Calculated properties

Within LAK on r2SCAN geometries, an O atom (bonded to 2 Ga and 2 Zn; 3.20 Å from the defect) at an O vacancy (charge 0; the missing O was bonded to 2 In, 1 Ga and 1 Zn; nearest metals Zn at 1.5 Å, In at 1.9 Å, Ga at 2.1 Å, In at 3.0 Å and Ga at 3.6 Å) in a-InGaZnO4 obtained at a quenching rate of 3 K ps⁻¹ (remark: such values missed their lab check; a learned potential made the glass; includes a lasting rearrangement of the glass) is found to have a quadrupole coupling C_Q of ¹⁷O of 3.09 MHz.
An O atom (bonded to 3 In at 2.05 to 2.08 Å) in amorphous ternary oxide containing indium and zinc in a mole ratio of 1 to 1 (pristine structure from quench run 2) was studied in r²SCAN (remark: such values missed their lab check; a learned potential made the glass), where its quadrupole coupling C_Q of ¹⁷O equals 4.73 MHz and its field-gradient asymmetry η equals 0.50.
An O atom (bonded to 1 In and 3 Zn; 3.33 Å from the defect) at an O vacancy holding one H (charge +1; as H on metal; the missing O was bonded to 3 In and 1 Zn; nearest metals Zn at 2.1 Å, In at 2.1 Å, In at 2.6 Å, In at 3.1 Å and In at 3.2 Å) in amorphous ternary oxide containing indium and zinc in a mole ratio of 1 to 2 was studied in r²SCAN (remark: such values missed their lab check; a learned potential made the glass), where its quadrupole coupling C_Q of ¹⁷O equals -2.33 MHz and its field-gradient asymmetry η equals 0.80.
An O atom (bonded to 4 In; 3.55 Å from the defect) at interstitial H (charge +1; as a hydroxyl; nearest metals Ga at 2.4 Å, In at 2.5 Å, Ga at 2.5 Å, In at 2.5 Å and In at 2.6 Å) in amorphous ternary oxide containing indium and gallium in a mole ratio of 3 to 1 was studied in HSE06 on r2SCAN geometries (remark: such values missed their lab check; a learned potential made the glass; the structure isn't a minimum in HSE06), where its quadrupole coupling C_Q of ¹⁷O equals 1.99 MHz.
Within r2SCAN with semicore states, an O atom (bonded to 1 In, 1 Ga and 1 Zn at 1.82 to 2.29 Å) in amorphous In-Ga-Zn oxide (In:Ga:Zn = 1:1:2) (defect-free, quenched sample 4) (remark: such values missed their lab check; a learned potential made the glass) is found to have a quadrupole coupling C_Q of ¹⁷O of 5.45 MHz.
Within LAK on r2SCAN geometries, an O atom (bonded to 2 In, 1 Ga and 1 Zn at 1.90 to 2.32 Å) in amorphous mixed oxide of indium, gallium and zinc in the atomic proportions 2:1:1 (pristine structure from quench run 2) (remark: such values missed their lab check; a learned potential made the glass) is found to have a quadrupole coupling C_Q of ¹⁷O of -1.92 MHz.
Within LAK on r2SCAN geometries, an O atom (bonded to 4 In at 2.12 to 2.38 Å) in amorphous In-Ga-Zn oxide (In:Ga:Zn = 3:1:1) (defect-free, quenched sample 3) (remark: such values missed their lab check; a learned potential made the glass) is found to have a quadrupole coupling C_Q of ¹⁷O of 2.81 MHz.
An O atom (bonded to 2 In and 2 Zn; 3.33 Å from the defect) at an O vacancy holding one H (charge -1; as H on metal; the missing O was bonded to 4 Zn; nearest metals Zn at 1.3 Å, Zn at 1.7 Å, Zn at 1.7 Å, Zn at 2.8 Å and In at 3.3 Å) in amorphous ternary oxide containing indium and zinc in a mole ratio of 1 to 3 was studied in LAK on r2SCAN geometries (remark: such values missed their lab check; a learned potential made the glass; it may ionize in a larger cell; metals trap two of the electrons, and in HSE06 such forms are almost never as stable as charge +1; includes a lasting rearrangement of the glass), where its quadrupole coupling C_Q of ¹⁷O equals 1.87 MHz.
An O atom (bonded to 4 In; 2.76 Å from the defect) at an O vacancy (charge 0; the missing O was bonded to 4 In; nearest metals In at 1.6 Å, In at 1.8 Å, In at 2.4 Å, In at 2.5 Å and In at 3.7 Å) in amorphous form of In2O3 was studied in HSE06 on r2SCAN geometries (remark: such values missed their lab check; a learned potential made the glass), where its quadrupole coupling C_Q of ¹⁷O equals 1.70 MHz.
Within LAK on r2SCAN geometries, an O atom (bonded to 1 In and 3 Zn; 3.03 Å from the defect) at interstitial H (charge -1; as a hydroxyl; nearest metals In at 2.3 Å, Zn at 2.4 Å, Zn at 2.5 Å, Zn at 2.5 Å and Zn at 2.6 Å) in amorphous In-Zn oxide (In:Zn = 1:5) (remark: such values missed their lab check; a learned potential made the glass; metals trap two of the electrons, and in HSE06 such forms are almost never as stable as charge +1) is found to have a quadrupole coupling C_Q of ¹⁷O of -1.46 MHz.
An O atom (bonded to 2 In, 1 Ga and 1 Zn at 2.05 to 2.24 Å) in amorphous In-Ga-Zn oxide (In:Ga:Zn = 2:2:1) (defect-free, quenched sample 2) was studied in r²SCAN (remark: such values missed their lab check; a learned potential made the glass), where its quadrupole coupling C_Q of ¹⁷O equals -3.22 MHz and its field-gradient asymmetry η equals 0.76.
Within r²SCAN, an O atom (bonded to 2 Ga and 2 Zn; 3.54 Å from the defect) at interstitial H (charge +1; as a hydroxyl; nearest metals Zn at 2.5 Å, Zn at 2.5 Å, Zn at 2.5 Å, In at 2.6 Å and Zn at 3.1 Å) in amorphous In-Ga-Zn oxide (In:Ga:Zn = 1:3:6) (remark: such values missed their lab check; a learned potential made the glass) is found to have a quadrupole coupling C_Q of ¹⁷O of -2.68 MHz and a field-gradient asymmetry η of 0.65.
An O atom (bonded to 1 In, 1 Ga and 1 Zn; to 1 In, 1 Ga and 2 Zn without the defect; 2.32 Å from the defect) at an O vacancy (charge +2; the missing O was bonded to 2 Ga and 1 Zn; nearest metals Zn at 2.6 Å, Ga at 3.0 Å, Zn at 3.1 Å, Ga at 3.1 Å and In at 3.1 Å) in amorphous mixed oxide of indium, gallium and zinc in the atomic proportions 1:1:4 was studied in r²SCAN (remark: such values missed their lab check; a learned potential made the glass; includes a lasting rearrangement of the glass), where its quadrupole coupling C_Q of ¹⁷O equals 4.51 MHz and its field-gradient asymmetry η equals 0.45.
Within r²SCAN, an O atom (bonded to 1 In, 1 Ga and 2 Zn; 2.61 Å from the defect) at an O vacancy holding one H (charge +1; as H on metal; the missing O was bonded to 2 In and 2 Ga; nearest metals Ga at 1.8 Å, Ga at 2.1 Å, In at 2.5 Å, In at 2.5 Å and Zn at 3.2 Å) in amorphous mixed oxide of indium, gallium and zinc in the atomic proportions 4:2:3 (remark: such values missed their lab check; a learned potential made the glass) is found to have a quadrupole coupling C_Q of ¹⁷O of 4.06 MHz and a field-gradient asymmetry η of 0.26.
Within HSE06 on r2SCAN geometries, an O atom (bonded to 3 Ga at 1.82 to 2.01 Å) (the lower in coupling of 2 such) in amorphous form of Ga2O3 (pristine structure from quench run 4) (remark: such values missed their lab check; a learned potential made the glass) is found to have a quadrupole coupling C_Q of ¹⁷O of 5.86 MHz.
Within LAK on r2SCAN geometries, an O atom (bonded to 2 Ga and 1 Zn; 3.02 Å from the defect) at an O vacancy (charge +2; the missing O was bonded to 3 Ga; nearest metals Ga at 2.5 Å, Ga at 2.7 Å, Ga at 3.3 Å, Zn at 3.3 Å and Zn at 3.4 Å) in amorphous mixed oxide of indium, gallium and zinc in the atomic proportions 1:2:1 (remark: such values missed their lab check; a learned potential made the glass; includes a lasting rearrangement of the glass) is found to have a quadrupole coupling C_Q of ¹⁷O of -5.76 MHz.
Within HSE06 on r2SCAN geometries, an O atom (bonded to 1 In, 1 Ga and 2 Zn; 3.65 Å from the defect) at an O vacancy (charge +2; the missing O was bonded to 2 In and 2 Zn; nearest metals In at 2.4 Å, Zn at 2.5 Å, Zn at 2.5 Å, In at 2.7 Å and Zn at 3.0 Å) in amorphous mixed oxide of indium, gallium and zinc in the atomic proportions 5:1:3 (remark: such values missed their lab check; a learned potential made the glass) is found to have a quadrupole coupling C_Q of ¹⁷O of -3.06 MHz.
Within HSE06 on r2SCAN geometries, an O atom (bonded to 3 Ga at 1.82 to 1.93 Å) in amorphous ternary oxide containing indium and gallium in a mole ratio of 1 to 1 (pristine structure from quench run 1) (remark: such values missed their lab check; a learned potential made the glass) is found to have a quadrupole coupling C_Q of ¹⁷O of 5.43 MHz.